Computed values

According to r2SCAN+rVV10, monoclinic C<sub>12</sub>H<sub>8</sub>CuI<sub>2</sub>N<sub>2</sub>O<sub>4</sub> (space group P2<sub>1</sub>/c) has an energy offset ΔE to the next same-spin valence band of 0.38 eV.
According to r2SCAN shifted to the HSE06 gap + SOC, tetragonal BaU<sub>2</sub>O<sub>7</sub> (space group I4<sub>1</sub>/amd) has an E<sub>onset</sub> (direct absorption, α = 1/μm) of 3.80 eV, a calculated offset of the absorption onset above the band gap of 0.18 eV, an E<sub>onset</sub> (direct absorption, α = 10/μm) of 4.22 eV, a direct-transition absorption coefficient α(589 nm) of 0.00 per μm and a limiting efficiency of a 0.5-micrometre-thick solar cell based on the direct absorption spectrum of 0.4 %.
According to DFT (r2SCAN), NaPrP2S6 (space group P21/c) has an electron effective mass of 3.30 mₑ.
According to DFT (r2SCAN), tetragonal Ba<sub>2</sub>Sr<sub>2</sub>Pt (space group P4/mmm) has an unscreened Drude plasma frequency ħω_p of 2.67 eV, a lowest-energy plasmon of 6.64 eV, a plasmonic FOM (−Re ε/Im ε) at 633 nm of 1.0, an α<sub>s</sub> (opaque sample) of 45 %, a daylight transmittance of a 10 nm film of 60 % and a hyperbolic bandwidth of 0.00 eV.
At the DFT (r2SCAN) level, orthorhombic Y<sub>3</sub>Au<sub>2</sub>Ga<sub>7</sub> (space group Cmmm) shows a ⟨q<sub>Bader</sub>⟩(Y) of 1.66 e, a ⟨q<sub>Bader</sub>⟩(Au) of -1.46 e and a ⟨q<sub>Bader</sub>⟩(Ga) of -0.29 e.
According to DFT (r2SCAN), MgAl (space group I41/a) has a real part of the dielectric function at 633 nm of -30 and an imaginary permittivity ε″ at 633 nm of 42.
According to r2SCAN+rVV10, Fr2RbEuCl6 (space group R-3m) has an occupation n_4p per Rb atom of 6.0, a band center ε_4p − E<sub>VBM</sub> of occupied Rb states of -8.37 eV, an occupation n_5d per Eu atom of 1.8, an occupation n_4f per Eu atom of 6.2, a band center ε_4f − E<sub>VBM</sub> of occupied Eu states of -0.93 eV and an occupation n_3p per Cl atom of 5.6.
At the DFT (r2SCAN) level, tetragonal SrAlSi (space group I4<sub>1</sub>md) shows an unscreened Drude plasma frequency ħω_p of 3.75 eV, a minimum unscreened ħω_p over polarizations of 3.34 eV, a lowest-energy plasmon of 13.00 eV, an α<sub>s</sub> (opaque sample) of 56 %, a daylight transmittance of a 10 nm film of 40 % and a hyperbolic bandwidth of 0.00 eV.
At the DFT (r2SCAN) level, tetragonal W<sub>3</sub>Al<sub>4</sub> (space group I4/mmm) shows a ⟨q<sub>Bader</sub>⟩(W) of -1.59 e and a ⟨q<sub>Bader</sub>⟩(Al) of 1.19 e.
At the DFT (r2SCAN) level, monoclinic Y<sub>2</sub>Pd<sub>2</sub>Ge (space group C2/c) shows an EFG V<sub>zz</sub> (Y) of -4.78 ×10²¹ V/m², an EFG asymmetry (Y) of 0.28, an EFG V<sub>zz</sub> (Pd) of 16.0 ×10²¹ V/m², an EFG asymmetry (Pd) of 0.39, a modulus of the palladium nuclear quadrupole coupling e²Qq/h of 256 MHz and a maximum palladium nuclear quadrupole resonance (NQR) frequency of 74.5 MHz.
According to DFT (r2SCAN), rhombohedral Sc<sub>4</sub>MgAgAl<sub>2</sub> (space group R-3m) has a mean atomic volume of 20.4 Å^3/atom.
At the r2SCAN+rVV10 level, rhombohedral Sr<sub>4</sub>LaY<sub>3</sub>Te<sub>8</sub> (space group R-3m) shows a calculated E<sub>g</sub> (with SOC) of 0.00 eV.
At the r2SCAN+rVV10 level, RbK4CuO2Se (space group P4/mmm) shows a mean atomic volume of 27.4 Å^3/atom.
At the r2SCAN+rVV10 level, the 193Ir Mössbauer resonance in orthorhombic BaIrSb<sub>2</sub> (space group Cmcm) shows an iridium isomer shift referenced to metallic iridium of -0.18 mm/s.
According to DFT (r2SCAN), FrNb3O8 (space group Cmcm) has a mean Fr Bader volume of 39.2 Å^3, a mean Nb Bader volume of 9.7 Å^3 and a mean O Bader volume of 16.0 Å^3.
At the DFT (r2SCAN) level, hexagonal NbCoZn (space group P-62m) shows a mean atomic volume of 13.9 Å^3/atom.